Within RPBE, Ta in bcc Mo at the Σ = 3 symmetric tilt boundary, GB plane (111), rotation axis [1$\bar{1}$0] (0.69 nm² per solute atom) (remark: the same calculation in r2SCAN missed its lab check) is found to have an energy change on moving the solute from a substitutional site in bulk Mo to the most stable segregation site of 0.03 eV.